formula & system & method & remark & substrate workfunction (WF) before SAM deposition [eV] \\
\hline
Cu(100) (clean surface) & ordered monolayer of the phosphonic acid C11H23O3P (R-PO(OH)2 → RPO3H* + ½ H2, R = undec-10-enyl), 5.26 molecules per nm², 2 per cell & r²SCAN+rVV10 on rev-vdW-DF2 geometries & not checked against measurements & 4.66 \\
Al(111) (clean surface) & ordered monolayer of the phosphonic acid C6H2F5O3P (R-PO(OH)2 → RPO3H* + ½ H2, R = pentafluorophenyl), 3.63 molecules per nm², 2 per cell & rev-vdW-DF2 & not checked against measurements & 4.24 \\
Ir(111) (clean surface) & ordered monolayer of the carboxylic acid C12H24O3 (R-COOH → RCOO* + ½ H2, R = 11-hydroxyundecyl), 4.49 molecules per nm², 2 per cell & r²SCAN+rVV10 on rev-vdW-DF2 geometries & not checked against measurements & 5.64 \\